First-principles data

When Ca2Sn3O8 (C2/m) (no spin) is calculated with r2SCAN+rVV10, the bulk modulus is 125 GPa.
When ZrOS (P213) is calculated with r2SCAN+rVV10, the bulk modulus is 147 GPa.
We ran DFT-r2SCAN on Ag5 Au3 (Cmmm) and found that its bulk modulus is 120 GPa.
When TaGe$_2$ (tantalum digermanide) (P6$_2$22) is calculated with r2SCAN+rVV10, the bulk modulus is 168 GPa.
We ran DFT-r2SCAN on scheelite calcium wolframate and found that its bulk modulus is 84 GPa. Measurements on it find a bulk modulus of 77.28 GPa (tetragonal, 295 K, Hill average of measured adiabatic single-crystal elastic constants).
We ran DFT-r2SCAN on ordered PbZr$_{0.5}$Ti$_{0.5}$O$_3$ (P4mm) and found that its bulk modulus is 108 GPa. In the lab, PbZr0.5Ti0.5O3 (alloy) shows a bulk modulus of 76 GPa (ceramic, sample possibly porous).
When Cu2 Ni1 Sc1 (R$\bar{3}$m) is calculated with DFT-r2SCAN, the bulk modulus is 140 GPa.
When Bi$_2$O$_2$Se (bismuth oxyselenide) (I4/mmm) is calculated with DFT-r2SCAN, the bulk modulus is 87 GPa.
When Ge1 Ir1 Nb1 (Pnma) is calculated with DFT-r2SCAN, the bulk modulus is 242 GPa.
We ran r2SCAN+rVV10 on pilsenite (Bi$_4$Te$_3$) and found that its bulk modulus is 36 GPa.
When alpha-zinc metaphosphate (C2/c) is calculated with DFT-r2SCAN, the bulk modulus is 87 GPa.
When Ga1 Mg2 N4 Sb1 (Pmn2$_1$) is calculated with DFT-r2SCAN, the bulk modulus is 143 GPa.
We ran DFT-PBEsol on Cu1 Mg1 Sn1 (F$\bar{4}$3m) and found that its bulk modulus is 73 GPa.
When CdZnSi2P4 (I-4) is calculated with DFT-r2SCAN, the bulk modulus is 88 GPa.
When C5 Hf8 (R$\bar{3}$m) is calculated with DFT-r2SCAN, the bulk modulus is 178 GPa.
We ran r2SCAN+rVV10 on AgCl$_2$ (silver(II) chloride) (C2/m) and found that its bulk modulus is 21 GPa.